Ti3GaC2 MAX phase by r2SCAN → shear modulus 136 GPa, Young's modulus 323 GPa, Poisson ratio 0.19, density 5.26 g/cm³, hydrostatic bulk modulus 172 GPa, universal anisotropy index 0.05
tetragonal Ba2BiCoO6 (I4/mmm, tetragonal) by r²SCAN+U → shear modulus 75.6 GPa, Young's modulus 187 GPa, Poisson ratio 0.24, density 7.50 g/cm³, hydrostatic bulk modulus 116 GPa, universal anisotropy index 0.13
orthorhombic Ca8Cu3In4N5 (Immm, orthorhombic) by r2SCAN → shear modulus 37.4 GPa, Young's modulus 94.2 GPa, Poisson ratio 0.26, density 4.43 g/cm³, hydrostatic bulk modulus 64.6 GPa, universal anisotropy index 0.24
monoclinic InSb2S4F (C2/m, monoclinic) by r²SCAN+rVV10 → shear modulus 18.8 GPa, Young's modulus 46.8 GPa, Poisson ratio 0.25, density 4.61 g/cm³, hydrostatic bulk modulus 24.6 GPa, universal anisotropy index 3.3
K2TiP2 (Ibam) by r²SCAN+rVV10 → shear modulus 10.8 GPa, Young's modulus 28.9 GPa, Poisson ratio 0.33, density 2.17 g/cm³, hydrostatic bulk modulus 28.3 GPa, universal anisotropy index 2.8
tetragonal VRhPdAu (P4mm, tetragonal) by r2SCAN → shear modulus 59.9 GPa, Young's modulus 162 GPa, Poisson ratio 0.35, density 12.7 g/cm³, hydrostatic bulk modulus 184 GPa, universal anisotropy index 0.71
HoCoB5O10 (P21/c) by r²SCAN+U → shear modulus 64.8 GPa, Young's modulus 172 GPa, Poisson ratio 0.33, density 4.83 g/cm³, hydrostatic bulk modulus 161 GPa, universal anisotropy index 0.81
tetragonal AgBiF4 (P4/mmm, tetragonal) by r2SCAN → shear modulus 26.4 GPa, Young's modulus 71.3 GPa, Poisson ratio 0.35, density 7.16 g/cm³, hydrostatic bulk modulus 79.4 GPa, universal anisotropy index 0.65